DFT results

According to optB86b-vdW, CoRu (Cmcm) has a calculated energy band gap of 0.00 eV.